DFT results

When In_Hf point defect close to the interface of amorphous HfO2 on amorphous InGa3Zn2O8 (2.2 Å into the amorphous HfO2 from interface 2, at a site bonded to 6 O) is calculated with HSE (remark: one site in one model; a metastable level; the glass itself may hold the carrier; this method missed its lab check), the ε_vert(0→-1) − E_VBM(a-InGa3Zn2O8) is 2.53 eV, the lattice relaxation energy following the vertical 0 → -1 transition is 1.58 eV and the mass-weighted displacement ΔQ between charge states 0 and -1 is 5.7 amu^½ Å.